DFT results

Formula; Space group; Theory; d_avg (F site to first-shell neighbours) [Å]
monoclinic C₃FN; P2₁/m; HSE06+D3; 1.261
monoclinic IF (iodine monofluoride); P2₁/c; rVV10; 2.244
RbPF6; C2/m; DFT-PBEsol; 1.626
monoclinic F₆LaRb₃; C2/m; DFT (r2SCAN); 2.329